DFT results

tetragonal Li1 Se8 Sn7 (space group No. 139), far pair by r2SCAN -> computed gap between filled and empty levels 0.000 eV
TaNb3N4 (space group Amm2), neutral Ta-on-Nb antisite (site 2 of 3), 24-atom cell by HSE06 -> computed gap between filled and empty levels 0.000 eV
triclinic Pb6 S1 Se2 Te3 (space group No. 1), Te-site Sb (site 2 of 3), 1 in 6 by PBEsol -> computed gap between filled and empty levels 0.000 eV
BaWN3 (space group P1), neutral Ba vacancy (site 1 of 2), 30-atom cell by HSE06 -> computed gap between filled and empty levels 1.233 eV, largest spin moment on one atom 0.288 μB
hexagonal Mo2 S1 Te3 (space group No. 187) by optB86b-vdW -> computed gap between filled and empty levels 0.000 eV
monoclinic Ge5 Si4 Sn3 (space group No. 8) by PBEsol -> computed gap between filled and empty levels 0.000 eV
black ZnP2, P-site Au (site 4 of 4), 1 in 16 by r2SCAN+D3(BJ) -> computed gap between filled and empty levels 0.089 eV
Ba3Ge4 (space group Cmmm) by HSE06 -> computed gap between filled and empty levels 0.029 eV
monoclinic Cd5 Te6 Zn1 (space group No. 6), Te-site Bi (site 5 of 6), 1 in 12 by HSE06 -> computed gap between filled and empty levels 0.000 eV
monoclinic Ge3 Sn1 (space group No. 12) by optB88-vdW -> computed gap between filled and empty levels 0.000 eV
Hg3ZnS4 (space group P-43m), neutral S interstitial, 32-atom cell by optB88-vdW -> computed gap between filled and empty levels 0.000 eV
Cd5STe4 (space group Cm), In substituting for Cd (site 1 of 5), 1 in 15 by PBEsol (remark: doubtful: the moment doesn't fit the electron count, so bands are partly filled on this k-mesh) -> computed gap between filled and empty levels 0.000 eV
orthorhombic Al3 Ga1 In2 Sb6 (space group No. 25), Al-site Ge (site 1 of 2), 1 in 6 by MS0 -> computed gap between filled and empty levels 0.000 eV
orthorhombic Co1 Cu1 Ni1 O4 (space group No. 74), O-site Cl (next to 1 Co, 1 Cu and 2 Ni), 1 in 16 by r2SCAN+rVV10 -> computed gap between filled and empty levels 0.000 eV
BaMgAsH (space group P4/nmm), neutral H interstitial, 32-atom cell by HSE06 -> computed gap between filled and empty levels 0.792 eV, net spin moment of the cell 1 μB, largest spin moment on one atom 0.214 μB
tetragonal Cs3 Ir1 O4 (space group No. 139), Ir-site Rh, 1 in 4 by HSE06 -> computed gap between filled and empty levels 1.006 eV, net spin moment of the cell 8 μB, largest spin moment on one atom 0.854 μB